Computed values

We ran DFT (r2SCAN) on CaOs2P2 in I4/mmm, #139 and found that its bare intraband plasma frequency ħω_p is 4.04 eV, its lowest bare plasma energy over all polarisations is 3.75 eV, its lowest volume plasmon energy E_p is 20.67 eV, its solar-weighted absorptance of an optically thick sample is 54 %, its T_vis of a 10 nm film is 32 % and its width of the hyperbolic region is 0.00 eV.
We ran DFT (r2SCAN) on Ca2PtAu in Amm2, #38 and found that its mean Bader charge on calcium atoms is 1.40 e, its mean Bader charge on platinum atoms is -1.54 e and its mean Bader charge on gold atoms is -1.25 e.
We ran DFT (r2SCAN) on RhIr2Cu in C2/m, #12 and found that its resistivity–mean free path product along the worst axis is 18.2 ×10⁻¹⁶ Ω m².
We ran DFT (r2SCAN) on Au2P3 in C2/m, #12 and found that its mean Bader charge on gold atoms is -0.07 e and its mean Bader charge on phosphorus atoms is 0.05 e.